Within PBEsol, As substituting for Ge in TaNb$_{2}$Ge$_{2}$ (space group P4/mbm) (1 in 12) is found to have a substitution energy of 0.2 eV.
Within HSE06, a (010)-oriented surface of BaSiTe$_{3}$ (space group P$\bar{1}$) (7.7 Å film) is found to have a conduction band minimum below the vacuum level of 3.6 eV.
The (11-20) surface of Zr4SnC2Se (space group P-6m2) (5.1 Å film) was studied in r2SCAN, where its mean NN distance equals 2.382 Å, its slab thickness between the outermost nuclei equals 4.298 Å and its shortest interatomic contact equals 2.177 Å.
Within HSE06, O substituting for N (site 4 of 6) in ScGa$_{2}$Al$_{3}$N$_{6}$ (space group P3m1) (1 in 18) (remark: doubtful) is found to have a M$_{tot}$ per cell of 0.500 μB and a max. atomic spin moment m$_{s}$ of 0.074 μB.
A neutral sodium vacancy defect (Vac_Na) (site 1 of 2) in RbK3Na2As2 (space group P3m1) (periodic cell with 32 atoms) was studied in LDA, where its calculated energy of the lowest unoccupied state relative to the highest occupied state equals 0.000 eV.
The (001) surface of NaFeF3 (space group Pnma) (8.1 Å film) was studied in HISS, where its calculated band gap E$_{g}$ equals 4.5 eV.
Within rev-vdW-DF2, a neutral Mg self-interstitial in Mg$_{3}$TiTa$_{3}$N$_{8}$ (space group R$\bar{3}$m) (30-atom cell) is found to have a density of electronic states g(E) within roughly 0.4 eV on either side of the Fermi level of 0.255 states/eV per atom.
The (10-10) surface of YAgSn (space group P63mc) (16.2 Å film) was studied in r2SCAN, where its surface energy per unit area equals 1.4 J m-2.
Within r2SCAN+D3(BJ), a neutral vacant Se site (site 2 of 9) in Hf$_{4}$TaSSe$_{9}$ (space group P1) (30-atom cell) is found to have a mean outward relaxation of the nearest neighbours around the defect of 0.307 Å and a largest host-atom relaxation distance of 0.394 Å.
Within r2SCAN+SOC, BaIrAl$_{4}$ (space group Pmma) (remark: doubtful: it includes the strain energy of another functional's geometry) is found to have a ΔH$_{f}$ of -0.6 eV atom⁻¹.
Within TM, Cu substituting for Pd in HfCoPdIn (space group F$\bar{4}$3m) (1 in 8) (remark: doubtful: it includes the strain energy of another functional's geometry) is found to have a substitution energy of 1.0 eV.
Within PBEsol, Au$_{5}$Sn$_{2}$Sb$_{2}$ (space group C2/m) is found to have an a of 13.25 Å, a lattice parameter b of 4.440 Å, a c-axis lattice parameter of 8.900 Å, a mass density of 11.53 g/cc, a mean NN distance of 2.779 Å and a β (conventional cell) of 126.3 °.
Al substituting for B in La$_{2}$RhNiB$_{2}$N$_{2}$ (space group P$\bar{4}$m2) (12.5% Al) was studied in HISS, where its density of electronic states g(E) within roughly 0.4 eV on either side of the Fermi level equals 0.224 states/eV per atom.
Within PBEsol, AlGa$_{7}$Ge$_{4}$O$_{20}$ (space group P2) is found to have an average volume per atom of 12 Å³/atom.
Within r2SCAN, Pd$_{2}$Au$_{8}$Ag (space group C2/m) is found to have a density of electronic states g(E) within roughly 0.4 eV on either side of the Fermi level of 0.296 states/eV per atom.
Within DD-PBE0, O substituting for F (next to 1 Na and 2 Y) in NaLiY$_{2}$F$_{8}$ (space group Cmcm) (1 in 16) (remark: doubtful) is found to have a calculated width of the largest electronic gap close to E$_{F}$ of 7.545 eV.
A neutral vacant P site (site 1 of 2) in La$_{6}$As$_{2}$P$_{3}$Se (space group P$\bar{1}$) (36-atom cell) was studied in optB88-vdW, where its density of electronic states g(E) within roughly 0.4 eV on either side of the Fermi level equals 0.318 states/eV per atom.
Within PBEsol, K substituting for Ba (8-fold site) in Ba$_{3}$Mn$_{2}$S$_{6}$ (space group Fmmm) (1 in 9) is found to have a density of electronic states g(E) within roughly 0.4 eV on either side of the Fermi level of 0.356 states/eV per atom, an electron spin polarization in an energy window around E$_{F}$ of 67.87 %, a M$_{tot}$ per cell of 23.62 μB and a max. atomic spin moment m$_{s}$ of 3.368 μB.
Within HISS, ZrRhAs (space group Pnma) (remark: doubtful: the average over energy may be far from the value at the Fermi level itself, and can even change the other way) is found to have a density of electronic states g(E) within roughly 0.4 eV on either side of the Fermi level of 0.127 states/eV per atom.
Within PBEsol+D3, a (11$\bar{2}$0)-oriented surface of Cs$_{2}$SiH$_{6}$ (space group P$\bar{3}$m1) (5.7 Å film) (remark: doubtful: it includes the strain energy of another functional's geometry) is found to have a surface energy per unit area of 0.4 J m-2.
Within LDA, Ta$_{6}$NbWC$_{8}$ (space group Immm) is found to have a density of electronic states g(E) within roughly 0.4 eV on either side of the Fermi level of 0.343 states/eV per atom.
In$_{2}$Al$_{3}$As$_{4}$Bi (space group I$\bar{4}$m2) was studied in HSE06, where its calculated band gap E$_{g}$ equals 0.9 eV.
BaPtTe (space group Cmcm) was studied in r2SCAN, where its a equals 4.672 Å, its lattice parameter b equals 8.078 Å, its c-axis lattice parameter equals 9.288 Å, its mass density equals 8.716 g/cc, its mean NN distance equals 2.980 Å and its avg. distance from Ba to its 12 NNs equals 3.557 Å.
LiBaBiI3Cl3 (space group P1) was studied in PBEsol, where its aggregate shear-wave velocity V$_{S}$ equals 1.215 km s⁻¹ and its θ$_{D}$^el equals 125.7 K.